RbNdO2 in R-3m by r²SCAN (remark: 4f levels left out) → dE_g/dP 3.4 meV/GPa, calculated dE_g/d ln V -0.26 eV, calculated change in the smallest direct energy gap per unit volumetric strain 0.66 eV, hydrostatic bulk modulus 75.8 GPa
Au13Al2 in P-1 by r²SCAN → electron occupation of the 5d subshell per gold atom 9.7, centroid of the occupied Au 5d PDOS (EF = 0) -4.62 eV, electron occupation of the 3p subshell per aluminum atom 2.5, centroid of the occupied Al 3p PDOS (EF = 0) -4.73 eV
hexagonal Ir2B in P63/mmc by r²SCAN → real part of the dielectric function at 633 nm -0.12, ε2 at 633 nm 23
monoclinic Tl3Cr2PaS6 in C2/m by r²SCAN → total DOS at the Fermi energy calculated with SOC 0.34 per eV per atom